{"compound": "orthorhombic NiZrGe", "space_group": "Pnma, #62", "system": "(210) surface plane", "method": "the study of adsorption in HSE06+D4 (starting from r2SCAN's structures)", "OH adsorption energy (HSE06+D4) [eV]": -1.245}
{"compound": "tetragonal PrTaO₄ (praseodymium orthotantalate)", "space_group": "I4₁/amd, #141", "system": "(100) surface plane", "method": "the study of adsorption in HSE06+D4 (starting from r2SCAN's structures)", "OH adsorption energy (HSE06+D4) [eV]": 2.01}
{"compound": "orthorhombic indium(III) molybdate", "system": "(010) surface plane", "method": "the study of adsorption in HSE06+D4 (starting from r2SCAN's structures)", "OH adsorption energy (HSE06+D4) [eV]": 2.14}
{"compound": "monoclinic Pd₃Cu₂Se₄", "space_group": "P2₁/c, #14", "system": "(121̄) surface plane", "method": "the study of adsorption in HSE06+D4 (starting from r2SCAN's structures)", "OH adsorption energy (HSE06+D4) [eV]": 0.06, "adsorption energy ΔE_O calculated with HSE06+D4 [eV]": 1.96, "oxygen adsorption energy minus OH adsorption energy from HSE06 with the D4 dispersion correction [eV]": 1.90}
{"compound": "tetragonal Mo₃Ba₄O₁₀", "space_group": "I4/mmm, #139", "system": "(001) surface plane", "method": "the study of adsorption in HSE06+D4 (starting from r2SCAN's structures)", "OH adsorption energy (HSE06+D4) [eV]": -0.56}
{"compound": "trigonal Al₂NbTi₃", "space_group": "P3̄m1, #164", "system": "(112̄0) surface plane", "method": "the study of adsorption in HSE06+D4 (starting from r2SCAN's structures)", "OH adsorption energy (HSE06+D4) [eV]": -2.79, "adsorption energy ΔE_Cl calculated with HSE06+D4 [eV]": -3.09, "chlorine adsorption energy minus OH adsorption energy from HSE06 with the D4 dispersion correction [eV]": -0.30}
{"compound": "monoclinic GaFeLa₂O₆", "space_group": "P2₁/c, #14", "system": "(001) surface plane, slab: large", "method": "the study of adsorption in HSE06+D4 (starting from r2SCAN's structures)", "OH adsorption energy (HSE06+D4) [eV]": 0.268}
{"compound": "ilmenite-type sodium metaniobate", "system": "(0001) surface plane", "method": "the study of adsorption in HSE06+D4 (starting from r2SCAN's structures)", "OH adsorption energy (HSE06+D4) [eV]": 2.36}
{"compound": "LiNdTi2O6", "space_group": "Pmc21", "system": "(010) surface", "method": "the study of adsorption in HSE06+D4 (starting from r2SCAN's structures)", "OH adsorption energy (HSE06+D4) [eV]": 1.18}
{"compound": "monoclinic Zn₃(AsO₄)₂ (trizinc diarsenate)", "space_group": "P2₁/c, #14", "system": "(011) surface plane", "method": "the study of adsorption in HSE06+D4 (starting from r2SCAN's structures)", "OH adsorption energy (HSE06+D4) [eV]": 1.99}
{"compound": "rhombohedral Al₃AgLu₂", "space_group": "R3̄m, #166", "system": "(022̄1) surface plane", "method": "the study of adsorption in HSE06+D4 (starting from r2SCAN's structures)", "OH adsorption energy (HSE06+D4) [eV]": -2.14, "adsorption energy ΔE_Cl calculated with HSE06+D4 [eV]": -2.63, "chlorine adsorption energy minus OH adsorption energy from HSE06 with the D4 dispersion correction [eV]": -0.48}
{"compound": "orthorhombic indium(III) tungstate", "system": "(100) surface plane", "method": "the study of adsorption in HSE06+D4 (starting from r2SCAN's structures)", "OH adsorption energy (HSE06+D4) [eV]": 2.30}